Simulation summary

MS0 predicts that Pt5Ag3 in R-3m has an electronic DOS in a window of about ±0.2 eV centered on the Fermi energy of 0.681 states/eV per atom.

MS2 gives W2N in P63/mmc (-0.8% biaxial strain in the (0001) plane) an electronic DOS in a window of about ±0.2 eV centered on the Fermi energy of 0.571 states/eV per atom.

WC predicts that tetragonal Zr₂N in I4₁/amd, tetragonal (+3% biaxial strain in the (001) plane) has an electronic DOS in a window of about ±0.2 eV centered on the Fermi energy of 0.511 states/eV per atom.

SCAN+rVV10 predicts that tetragonal Rh₂AgIn in P4/mmm, tetragonal has an electronic DOS in a window of about ±0.2 eV centered on the Fermi energy of 0.889 states/eV per atom and a Fermi-surface average of v_F of 3.762 10⁵ m/s.

LAK gives TaCr2 in Fd-3m an electronic DOS in a window of about ±0.2 eV centered on the Fermi energy of 0.773 states/eV per atom.

HSE06 predicts that Nb2TiSiC4 in P3m1 (+0.8% uniaxial strain along [11-20]) has an electronic DOS in a window of about ±0.2 eV centered on the Fermi energy of 0.316 states/eV per atom, a total energy per atom referenced to zero strain of 0.442 meV atom⁻¹ and a σ_uniaxial (tensile > 0) of 1.333 GPa.

PBEsol predicts that tetragonal La₄CuZn in P4/mmm, tetragonal (remark: doubtful) has an electronic DOS in a window of about ±0.2 eV centered on the Fermi energy of 0.991 states/eV per atom.

LDA predicts that cubic ScPtPdIn in F4̄3m, cubic has an electronic DOS in a window of about ±0.2 eV centered on the Fermi energy of 0.482 states/eV per atom and a Fermi-surface average of v_F of 6.611 10⁵ m/s.

LDA gives TiW2RuN4 in P-3m1 an electronic DOS in a window of about ±0.2 eV centered on the Fermi energy of 0.628 states/eV per atom.

HSE06 gives hexagonal Hf₂GaP in P6₃/mmc, hexagonal an electronic DOS in a window of about ±0.2 eV centered on the Fermi energy of 0.263 states/eV per atom, a VRH shear modulus G of 71.23 GPa, an E_Hill of 179.7 GPa, a single-crystal elastic constant C11 of 194.7 GPa, a single-crystal elastic constant C12 of 85.14 GPa and a single-crystal elastic constant C13 of 92.39 GPa.

PBEsol gives Cr3Si-type Ti₃Pt an electronic DOS in a window of about ±0.2 eV centered on the Fermi energy of 1.228 states/eV per atom.

r²SCAN+SOC gives Sn2SiGe2 in R3m (at 4 GPa) an electronic DOS in a window of about ±0.2 eV centered on the Fermi energy of 0.097 states/eV per atom.

MGGAC gives monoclinic Al₄N₂PSb in Pm, monoclinic (+1% uniaxial strain along [001]) an electronic DOS in a window of about ±0.2 eV centered on the Fermi energy of 0.106 states/eV per atom.

rVV10 gives trigonal In₂Bi₂S₅ in P3̄m1, trigonal (on the lattice of In2Bi2Se5) an electronic DOS in a window of about ±0.2 eV centered on the Fermi energy of 0.269 states/eV per atom.

HSE06 predicts that TiHf2CN2 in I4mm has an electronic DOS in a window of about ±0.2 eV centered on the Fermi energy of 0.251 states/eV per atom.

r²SCAN predicts that hexagonal BaIn₂ in P6/mmm, hexagonal has an electronic DOS in a window of about ±0.2 eV centered on the Fermi energy of 0.580 states/eV per atom, a Fermi-surface average of v_F of 4.146 10⁵ m/s, a VRH shear modulus G of 21.45 GPa, an E_Hill of 52.73 GPa, a single-crystal elastic constant C11 of 76.06 GPa and a single-crystal elastic constant C12 of 23.94 GPa.

HSE06 gives SrMgAgAl2 in Imm2 (on the lattice of SrMgInAl2) an electronic DOS in a window of about ±0.2 eV centered on the Fermi energy of 0.425 states/eV per atom.

PBEsol+SOC predicts that AgSn2 in I4/mcm has an electronic DOS in a window of about ±0.2 eV centered on the Fermi energy of 0.406 states/eV per atom.

HSEsol gives tetragonal VO (vanadium monoxide) in P4/nmm, tetragonal an electronic DOS in a window of about ±0.2 eV centered on the Fermi energy of 0.465 states/eV per atom and a Fermi-surface average of v_F of 5.217 10⁵ m/s.

HSE06 gives orthorhombic La₃YS₄ in Cmmm, orthorhombic an electronic DOS in a window of about ±0.2 eV centered on the Fermi energy of 0.433 states/eV per atom.

PBEsol predicts that tetragonal Ti₄Ru₃Al in P4/mmm, tetragonal has an electronic DOS in a window of about ±0.2 eV centered on the Fermi energy of 0.644 states/eV per atom, a VRH shear modulus G of 88.17 GPa, an E_Hill of 229.3 GPa, a single-crystal elastic constant C11 of 345.4 GPa, a single-crystal elastic constant C12 of 115.8 GPa and a single-crystal elastic constant C13 of 145.6 GPa.

PBEsol+SOC gives B19 MoPt (+1.2% shear strain between [010] and [001]) an electronic DOS in a window of about ±0.2 eV centered on the Fermi energy of 0.773 states/eV per atom and a Fermi-surface average of v_F of 3.457 10⁵ m/s.

r²SCAN predicts that cubic Nb₆WAl in Pm3̄, cubic has an electronic DOS in a window of about ±0.2 eV centered on the Fermi energy of 0.733 states/eV per atom.

r²SCAN+SOC predicts that Sn3Te2Se in R32 has an electronic DOS in a window of about ±0.2 eV centered on the Fermi energy of 0.320 states/eV per atom.

r²SCAN gives La2NiZn in Amm2 an electronic DOS in a window of about ±0.2 eV centered on the Fermi energy of 0.893 states/eV per atom and a Fermi-surface average of v_F of 2.477 10⁵ m/s.

HSE06 predicts that tetragonal HfCu₂Si₂ in I4/mmm, tetragonal has an electronic DOS in a window of about ±0.2 eV centered on the Fermi energy of 0.181 states/eV per atom.

WC gives orthorhombic tungsten phosphide (+4.5% biaxial strain in the (001) plane) an electronic DOS in a window of about ±0.2 eV centered on the Fermi energy of 0.515 states/eV per atom.

optB88-vdW gives trigonal Sc₂Ti₃N₄ in P3̄m1, trigonal (on the lattice of Sc2Hf3N4) (remark: doubtful) an electronic DOS in a window of about ±0.2 eV centered on the Fermi energy of 0.548 states/eV per atom.

r²SCAN+D3(BJ) gives rhombohedral GeP (germanium phosphide) in R3̄m, rhombohedral an electronic DOS in a window of about ±0.2 eV centered on the Fermi energy of 0.035 states/eV per atom and an energy relative to the P3̄m1 phase of -3.46 meV atom⁻¹.

mTASK gives orthorhombic WRuCu₂ in Ama2, orthorhombic (remark: doubtful) an electronic DOS in a window of about ±0.2 eV centered on the Fermi energy of 0.594 states/eV per atom.

LDA gives In2Al2N3As in Pmm2 (on the lattice of Ga2Al2N3As) an electronic DOS in a window of about ±0.2 eV centered on the Fermi energy of 0.097 states/eV per atom.

PBEsol gives trigonal TiNbNi₂Zn₂ in P3̄m1, trigonal an electronic DOS in a window of about ±0.2 eV centered on the Fermi energy of 0.430 states/eV per atom, a VRH shear modulus G of 78.44 GPa, an E_Hill of 204.2 GPa, a single-crystal elastic constant C11 of 307.3 GPa, a single-crystal elastic constant C12 of 127.5 GPa and a single-crystal elastic constant C13 of 89.83 GPa.